Computed values

With PBEsol, we obtain for Fe2TeSeS2 (Pm) (at 4 GPa) an average DOS within approximately ±0.2 eV of the Fermi level of 0.179 states/eV per atom. Calculations on titanium cobalt silicide (TiCoSi) (No. 189) (+0.75% shear strain between [11-20] and [0001]) with MS-B86bl yield an average DOS within approximately ±0.2 eV of the Fermi level of 0.650 states/eV per atom.